PBE0-D3(BJ)//ωB97X-D3(BJ) gives the gas-phase dissociative electron attachment e⁻ + SiH3(iPr-amd) → SiH3 + iPr-amd⁻ (iPr-amd: N,N'-diisopropylacetamidinato) (remark: not checked against measurements) a thermochemical threshold energy at 0 K of 1.93 eV.